Calculated properties

Al diffusion along the Σ13 (31-40)[0001] symmetric tilt grain boundary in hcp Ru / RPBE (remark: the same calculation in r2SCAN missed its lab check) / substitutional aluminum energy relative to the most stable aluminum state there: 0.00 eV / substitutional aluminum–ruthenium vacancy pair energy relative to the most stable aluminum state there: 1.14 eV / relative energy of the Al interstitial or interstitialcy, referenced to the most stable Al state there: 1.74 eV
the reaction TaI5(g) + 3 Al(CH3)3(g) → Al3Ta(s) + 2 C2H6(g) + 5 CH3I(g) / optB88-vdW//rev-vdW-DF2 (remark: this method missed its lab check, putting depositions too far uphill) / reaction energy (electronic): 1.54 eV / reaction free energy ΔG(T = 200 °C, p_i = 1 bar for each gas): 0.77 eV / reaction free energy ΔG(T = 300 °C, p_i = 1 bar for each gas): 0.59 eV / reaction free energy ΔG(T = 400 °C, p_i = 1 bar for each gas): 0.41 eV
the reaction WOF4(g) + 2 HCHO(g) → W(s) + CO2(g) + CO(g) + 4 HF(g) / ωB97M-V with measured sublimation enthalpies (remark: this method missed its lab check) / heat of reaction at 298 K (ΔH): 0.85 eV
Ti(OiPr)4 adsorbed on a free monolayer of WS2, coverage 0.72 per nm², intact / ωB97M-V//r2SCAN+rVV10 (remark: not checked against measurements) / binding energy to the surface (negative if bound): -1.22 eV
N2O on iridium(111) with a Me-amd precoverage of 2.5 per nm², 1.61 nm² cell, Me-amd: N,N'-dimethylacetamidinate / rev-vdW-DF2 (remark: this method missed its lab check on clean surfaces) / ΔE_ads (negative for stable adsorption): -1.06 eV
MeOH adsorbed on fluorinated MgO(111), with 13.1 bridging F per nm², molecular adsorption, coverage 1.09 nm⁻² / HSE06-D3//r2SCAN+rVV10 (remark: not checked against measurements) / binding energy to the surface (negative if bound): -0.23 eV
Ge dangling bond with three Ge back-bonds in the near-interface region of Ge(001) covered by Al2O3, 0.6 Å into the Ge from interface 2, the lower (001) face of Ge against Al2O3, total charge 0, reaction: Ge• + HCl → Ge-Cl + H / r2SCAN (remark: one path at one site in one model; not checked against measurements) / asymptotic reaction energy (separated reactants to separated products): 1.86 eV
the reaction Si2H6* + I* → SiH3SiH2* + HI* on Si-terminated TiSi(210) (axes b < c < a) / harmonic transition-state theory on RPBE//rev-vdW-DF2 (remark: only an estimate, as no saddle converged) / log10 of the backward rate constant in site⁻¹ s⁻¹ at 300 °C and unit coverages: 8.2
bare InAs(110) surface, reaction Mg (adatom) + In (top layer) → Mg (top layer) + In (adatom) (incorporation of an adatom), lateral cell area of 1.57 nm² / r2SCAN+rVV10 (remark: includes a rearrangement of the surface) / average Mg adatom–substrate bond length: 2.67 angstrom / average Mg–host bond length for Mg in the top layer: 2.61 angstrom
In on Si's site with added H near the SiO2/Si(001) interface, model 3, 3.4 angstroms inside the silicon from interface 1 / HSE06 (remark: one site in one model; the passivant doesn't stay bonded at the defect; its rebonding leaves an atom further out short of a bond; its depth differs with its charge) / total spin magnetic moment (q = -2): 0.00 μB
GaN(10-10) fully covered with Ga–NH2 and N–H groups (one adsorbate per top-layer Ga or N), band of the antisymmetric N-H stretch of weakly hydrogen-bonded NH2 bonded to Ga (2 modes per cell) at the reacting site before the step N-H* + SiMe3(NMe2) → N-SiMe3* + HNMe2, A_cell = 1.0 nm² / PBEsol / average bond length for the stretching mode: 1.027 angstrom
cobalt at the (001) twist boundary (Σ5) of fcc copper, substitutional at Cu site, 3.13 solute atoms/nm² / r2SCAN + Landauer transport (remark: this method missed its lab check on pure metals' clean boundaries; the functionals differ widely on the added resistance; what a magnetic solute adds depends strongly on the functional; may not be converged) / spin-up areal resistance: 0.316 fΩ m² / RA_↓: 0.405 fΩ m²
amorphous SiO2 slab bearing 4.1 OH per square nanometer of surface, band of the Si-O stretch of OH bonded to Si (mixed with the bend of OH bonded to Si; motion of the slab's own bonds; the highest in wavenumber of 3 such; one mode per cell) at the reacting site after the step (O)2Hf(NEtMe)2* + H2O → (O)2Hf(NEtMe)(OH)* + HNEtMe (earlier: Hf(NEtMe)4 binds at O-H and loses NEtMe as HNEtMe, then the grafted group loses NEtMe as HNEtMe to another O-H), A_cell = 1.5 nm² / PBEsol (remark: such values missed their lab check in r2SCAN+rVV10; one small patch, and a learned potential made the glass; the product may have lower forms) / harmonic frequency: 1036 cm-1
Hf0.5Zr0.5O2 (polar orthorhombic Pca2₁) doped with Er on 6.25% of the cation sublattice and charge-balanced by vacancies on 1.56% of O sites, Hf15Zr15Er2O63 SQS (one configuration), (111) film strained biaxially by +2%, collective polarization reversal, anions crossing the cation planes, Pbcm-mediated / LDA (remark: not checked against measurements) / ΔE_sw (switching barrier): 162.3 meV per formula unit / energy of the switched state relative to the initial state, with the dopant sites unchanged: -3.8 meV per formula unit / P_s along c (ΔP/2): 69.4 μC cm⁻²
ordered Hf0.5Zr0.5O2 in Pc, Ta atom occupying a Hf lattice site next to a C atom occupying an O lattice site, polar orthorhombic phase, Hf and Zr in alternate (001) planes, charge -3, on the O site with 2 Hf at 2.13 to 2.25 Å and 2 Zr at 2.13 to 2.26 Å, atom: Ta with 1 C at 1.98 Å and 5 O at 2.11 to 2.27 Å, part of the defect / PBEsol ΔSCF on r2SCAN geometries (remark: such values missed their lab check, which had only other elements; the frozen core may make Ta's shifts 10 to 20% too large) / Ta 4f core-level shift with respect to Ta_Hf in the +1 charge state: -3.30 eV
AlN(10-10) fully covered with Al–OH and N–H groups (one adsorbate per top-layer Al or N), band of the C-H stretch of CH3 bonded to N (the 3rd highest in wavenumber of 3 such; one mode per cell) at the reacting site after the step O-H* + Hf(NMe2)4 → O-Hf(NMe2)3* + HNMe2, A_cell = 0.9 nm² / r2SCAN+rVV10 (remark: noisy force constants; the product may have lower forms) / harmonic frequency: 2896 cm-1 / band position with Morse anharmonic correction: 2766 cm-1 / harmonic wavenumber after deuteration (H → D): 2086 cm-1
monoclinic ZrO2 in P21/c, Al on Zr's site next to F on O's site, charge +1, spin 1/2, on the O site with 3 Zr at a mean 2.09 Å, about C1 symmetry, nucleus: F with 2 Zr at 2.22 to 2.23 Å and 1 Al at 2.38 Å, part of the defect, 2.64 Å from the atom with the most spin / DD-PBE0 on HSE06 geometries (remark: a lower, rearranged state exists) / a_iso(¹⁹F): -2.84 MHz / ¹⁹F dipolar hyperfine coupling T (A∥ = A_iso + 2T): 9.35 MHz / local spin population from Voronoi analysis: 0.002 electrons
amorphous InGaZnO_x (In/Ga/Zn molar ratio 1/3/2), Zn atom (bonded to 4 O; 2.59 Å from the defect) at interstitial H (charge -1; as H on metal; nearest metals Ga at 1.8 Å, In at 2.1 Å, Ga at 2.5 Å, Zn at 2.6 Å and Ga at 2.6 Å) / HSE06 on r2SCAN geometries (remark: such values missed their lab check; a learned potential made the glass; usually not the lowest form at this charge) / ⁶⁷Zn quadrupole coupling constant (C_Q): 14.8 MHz
an O vacancy with added 2 F near the interface of Si4O5N2 on Si(001), 0.6 Å into the amorphous Si4O5N2 from interface 1 / HSE06 (remark: one site in one model; its depth differs with its charge; not checked against measurements) / binding energy (positive if bound) relative to 2 separate atoms of interstitial F 4.7 Å into the amorphous Si4O5N2 (Fermi level at the VBM of Si): 5.39 eV / binding energy (positive if bound) relative to 2 separate atoms of interstitial F 4.7 Å into the amorphous Si4O5N2 (Fermi level at mid-gap of Si): 4.27 eV / binding energy (positive if bound) relative to 2 separate atoms of interstitial F 4.7 Å into the amorphous Si4O5N2 (Fermi level at the CBM of Si): 3.14 eV
Nb2N in P-31m, dissolved La, chemical-potential range limited by precipitation of the pure elements or by vacancies forming spontaneously, without other compounds as competing phases / PBEsol on r2SCAN geometries (remark: the same calculation in r2SCAN missed its lab check) / activation energy for Nb-vacancy-mediated diffusion at equilibrium under Nb-rich conditions, referenced to the most stable site: 6.01 eV / equilibrium activation energy Q for diffusion via Nb vacancies in the N-rich limit, measured from its lowest-energy site: 4.40 eV
amorphous Y2Si2O7, one H2 molecule, at one cell's bottleneck, in a ring of 3 Y, 3 Si and 6 O atoms, centred 1.97 Å from the nearest atom of the undisturbed glass, closest contact H to O 1.90 Å, at the transition state / r2SCAN+rVV10 (remark: a learned potential made the glass) / harmonic vibrational frequency of the guest's highest mode with the glass atoms frozen: 4380 cm-1 / harmonic wavenumber ν̃ of the 2nd highest guest mode in a rigid glass matrix: 850 cm-1 / harmonic vibrational frequency of the guest's 3rd highest mode with the glass atoms frozen: 730 cm-1 / 4th highest harmonic vibrational wavenumber of the guest in the rigid glass: 650 cm-1 / 5th highest harmonic vibrational wavenumber of the guest in the rigid glass: 390 cm-1
amorphous InGaZnO4 with a low mass density of 5.53 g cm⁻³, O atom (bonded to 3 Ga; 3.27 Å from the defect) at interstitial H (charge +1; as a hydroxyl; nearest metals Ga at 2.3 Å, Zn at 2.4 Å, Zn at 2.5 Å, Zn at 2.5 Å and Ga at 2.9 Å) / LAK on r2SCAN geometries (remark: such values missed their lab check; a learned potential made the glass; the sign means little, as η is near 1) / C_Q (e²qQ/h) of ¹⁷O: 4.39 MHz
wurtzite CdSe in P63mc, Pb on Cd's site / HSE06 / 300 K emission peak width (FWHM) for capture of a CBM electron by the +1 charge state: 0.33 eV
rock salt Al0.75Sc0.25N with C on 4.17% of the anion sites and O on 4.17% of the anion sites, fully relaxed Al36Sc12C2N44O2 supercell, one special quasi-random structure / r2SCAN+rVV10 / volume per cation: 18.26 Å³